compound  system  theory  remark  result
the reaction CH3CH(CH3)OH* → CH3CH(CH3)O* + H* on Mo(110) precovered with 2.3 acac per nm²  1.75 nm² cell, acac: acetylacetonate  RPBE//rev-vdW-DF2  the layer has a lower arrangement that the search missed; any barrier to entering the layer is left out  ETS − E(gas-phase reactant) 0.94 eV
(01-12) GaF3 at the fivefold site  reaction Ga* + 3 F* + 3 Zn(C2H5)2(g) → Ga vacancy + Ga(C2H5)3(g) + 3 ZnF(C2H5)(g) at a top Ga atom (originally bonded to 5 F), periodic surface cell, 2.01 nm² in area  HSE06-D3(BJ)//r²SCAN+rVV10  r2SCAN+rVV10 missed its lab check on which materials etch  energy of the overall reaction per atom removed 3.47 eV